Q: What does r2SCAN give for ζ-Sn₃Cu₁₀ (space group P6₃/m)?
A: The modulus of rigidity (G) is 49 GPa and the E-modulus is 131 GPa.

Q: What does HSE06 give for MoSc₂O₆ (space group P4₂/mnm)?
A: The calculated Eg^dir is 3.16 eV, the calculated band-gap energy (incl. SOC) is 3.14 eV, the density is 4.49 g/cm^3 and the decomposition energy (negative if stable) is 98 meV atom⁻¹.

Task: estimate the r2SCAN result for interstitial Li in ScTaN2 (space group P63/mmc).
Answer: Eb of one added Li atom -5.05 eV, insertion voltage for a single Li atom -5.05 V, volume occupied by a single inserted Li atom 6.6 Å3 and change in total magnetic moment of the cell on adding one Li atom 0.00 μ_B

Q: What does r2SCAN, against HSE06's band edges give for interstitial Li in ilmenite-type ZnTiO3 (space group R-3)?
A: The donor energy level below the bottom of the conduction band is 0.70 eV and the trap depth of the deepest defect level, relative to the nearest band edge is 0.70 eV.